{"formula": "U3Fe2Si7", "sg": "P2/m", "case": "La substituting for U (next to 2 Fe and 12 Si), 1 in 6", "xc": "PET-OMat-S (machine-learned potential)", "substitution energy [eV]": 0.78}
{"formula": "BaBOF3", "sg": "#14", "case": "S_F (site 1 of 3), 1 out of 24", "xc": "SevenNet-0 (machine-learned potential)", "substitution energy [eV]": 4.94}
{"formula": "ScIn2AlN4", "sg": "#38", "case": "Cd_Sc, 1 out of 4", "xc": "MS-B86bl", "remark": "doubtful: it includes the strain energy of another functional's geometry", "substitution energy [eV]": 5.82}
{"formula": "Hf3Ta4NbC8", "sg": "Cm", "case": "O substituting for C (site 2 of 8), 1 in 24", "xc": "r2SCAN+D3(BJ)-ATM", "substitution energy [eV]": -3.56}
{"formula": "InGaAl2O6", "sg": "R-3", "case": "Sn substituting for In, 1 in 4", "xc": "r2SCAN meta-GGA", "substitution energy [eV]": 2.28}
{"formula": "Mn3SnGe2", "sg": "#191", "case": "Cd_Sn, 1 out of 6", "xc": "r2SCAN meta-GGA", "substitution energy [eV]": 0.85}
{"formula": "AuSb2S2", "sg": "#2", "case": "Zn_Au, 1 out of 6", "xc": "MACE-MPA-0 (machine-learned potential)", "remark": "doubtful: it includes the strain energy of another functional's geometry", "substitution energy [eV]": 0.01}
{"formula": "Ag3Ga2AlSe6", "sg": "I-4", "case": "Sn substituting for Ga (site 2 of 3), 1 in 4", "xc": "r2SCAN+D3(BJ)", "remark": "doubtful: it includes the strain energy of another functional's geometry", "substitution energy [eV]": 1.54}